First-principles data

formation of the Ru(CO)₄⁺/Br⁻ ion pair in electron collisions with free RuBr(CO)₄ molecules by ωB97M-V//ωB97X-D3(BJ) (remark: not checked against measurements; far from the other functionals) -> thermochemical threshold energy at 0 K 6.33 eV
RuF₃ + O⁻ channel of DEA to gaseous RuOF₃ by CCSD(T)//ωB97X-D3(BJ) (remark: not checked against measurements; some of this molecule's thresholds have a large triples correction) -> thermochemical threshold energy at 0 K 2.65 eV